Computed values

| Formula | Symmetry | Method | Remark | Mixing enthalpy with respect to P2/m TaNb₂Mo₃ and P2/m TaNb₂W₃ [meV/atom] |
|---|---|---|---|---|
| Ta2Nb4Mo5W | Cm | TM | doubtful: it includes the strain energy of another functional's geometry | -0.187 |